YbFeGe in C2/m, #12 | r²SCAN | free-carrier plasma frequency: 2.25 eV | rms electron group velocity at E$_{F}$: 1.88 ×10⁵ m/s | bulk resistivity × electron mean free path: 19.4 ×10⁻¹⁶ Ω m² | ħω_p,min: 1.68 eV | ħω_p (max): 2.89 eV | ρλ along the most favorable axis: 12.3 ×10⁻¹⁶ Ω m²
CoCmO3 in R-3c | r2SCAN+U | site-projected magnetic moment of Co: 0.09 μ_B | site-projected magnetic moment of O: -0.03 μ_B
BaCa$_{2}$Ga$_{2}$Al$_{3}$ in P6$_{3}$/mmc, #194 | r²SCAN | atomic volume: 24.2 Å^3/atom
Ni$_{5}$Sb(PO$_{4}$)$_{6}$ in R3, #146 | r2SCAN+U | conduction-band density-of-states effective mass: 4.5 mₑ | conduction band effective density of states N$_{c}$ at 300 K: 2.4e+20 cm⁻³ | separation between the lowest conduction band and the next one of the same spin: 0.14 eV | effective hole mass: 31 mₑ | m$_{h}$* (DOS): 17 mₑ | effective density of states in the valence band at 300 K: 1.8e+21 cm⁻³